r2SCAN+rVV10 gives ordered Bi<sub>2</sub>Te<sub>2.5</sub>S<sub>0.5</sub> (Cm) an electrons per atom (filled shells, Bi 6s) of 2.0, a band centre from the valence band top (filled shells, Bi 6s) of -10.83 eV, an electrons per atom (filled shells, Bi 6p) of 2.5, an electrons per atom (filled shells, Te 5s) of 1.9, a band centre from the valence band top (filled shells, Te 5s) of -10.79 eV and an electrons per atom (filled shells, Te 5p) of 4.3.
HSE predicts that LiSrRhH6 (F-43m) has a computed least direct gap of 4.63 eV, a computed band gap with spin-orbit coupling of 4.21 eV and a computed least direct gap with spin-orbit coupling of 4.57 eV.
r2SCAN+rVV10 gives Bi<sub>2</sub>La<sub>4</sub>Te (I-42d) an electrons per atom (filled shells, Bi 6p) of 3.6, a band centre from the Fermi level (filled shells, Bi 6p) of -2.46 eV, an electrons per atom (filled shells, Te 5s) of 1.6, a band centre from the Fermi level (filled shells, Te 5s) of -12.05 eV, an electrons per atom (filled shells, Te 5p) of 4.2 and a band centre from the Fermi level (filled shells, Te 5p) of -3.96 eV.
r²SCAN predicts that GaPtY (Pnma) has an interband ε2 (0.5 eV) of 76, an interband ε2 (0.75 eV) of 57, an interband ε2 (1 eV) of 34, an interband ε2 (1.25 eV) of 22, an interband ε2 (1.5 eV) of 14 and an interband ε2 (2 eV) of 13.
r2SCAN+U shifted to the HSE06 gap predicts that U<sub>3</sub>InO<sub>10</sub> (P-1) has a refractive index at 589 nm (at 48° from a) of 2.09, a refractive index at 589 nm (at 42° from b) of 2.12 and a refractive index at 589 nm (at 31° from c) of 2.19.
r²SCAN predicts that BaSi(BO3)2 (R-3) has a field gradient Vzz (B) of 2.83 ×10²¹ V/m², a field gradient's asymmetry (B) of 0.00, a quadrupole coupling size (B) of 2.78 MHz, a highest NQR line (B) of 1.39 MHz, a field gradient Vzz (O) of 8.67 ×10²¹ V/m² and a field gradient's asymmetry (O) of 0.92.
r2SCAN + SOC gives Pt<sub>2</sub>RhMn (P4/mmm) a magnetic anisotropy constant of -5.19 MJ/m³ and a magnetic anisotropy energy of -1.9 meV per magnetic atom.
r²SCAN gives La3Pt4Ga7 (C2/m) an elastic constant (C46) of -2.9 GPa.
r²SCAN gives AlCu<sub>2</sub>Sr<sub>2</sub> (C2/c) an absorption of a small sphere in water (400 to 700 nm) of 35 μm²/μm³ and an absorption of a small sphere in water (700 to 1350 nm) of 4.8 μm²/μm³.
r²SCAN predicts that BaIrZn3 (Imma) has a mean interband ε2 from 800 to 2500 nm of 15.
r²SCAN gives CoInTiSe3 (P21/m) a bulk over shear modulus of 1.46, a longitudinal sound speed of 3.18 km/s, a transverse sound speed of 1.90 km/s, a mean sound speed of 2.10 km/s, a Debye temperature of 221 K and a minimum lattice thermal conductivity of 0.48 W/(m K).
r2SCAN+rVV10 gives SnNS (P2<sub>1</sub>/c) a formation energy of -0.30 eV/atom.
r2SCAN+rVV10 gives NiS6F2 (C2/m) a largest spin moment within a sphere of 1.63 μB.
r²SCAN gives BiPd<sub>2</sub>Sc<sub>2</sub> (P4/mbm) an interband ε2 (3 eV) of 14 and an interband ε2 (5 eV) of 10.
r²SCAN predicts that PdAg2Zn6 (P-62m) has an interband ε2 (3 eV) of 13 and an interband ε2 (5 eV) of 3.5.
r²SCAN gives Pt<sub>2</sub>BiO<sub>4</sub> (I4<sub>1</sub>/a) a field gradient Vzz (Bi) of 21.5 ×10²¹ V/m², a field gradient's asymmetry (Bi) of 0.00, a quadrupole coupling size (Bi) of 220 MHz, a highest NQR line (Bi) of 36.6 MHz, a field gradient Vzz (O) of -6.75 ×10²¹ V/m² and a field gradient's asymmetry (O) of 0.76.